Calculated properties

With DFT (PBEsol), we obtain for In2O3 in C2/m, No. 12 a computed Eg^dir of 0.897 eV. When In2O3 (Ia-3) is measured, the optical gap is 3.7 eV.